DFT results

LaCuHf2O6 in P4/mmm; DFT (PBE) (remark: without LO-TO splitting); maximum zone-center phonon frequency (no LO-TO splitting): 753 cm⁻¹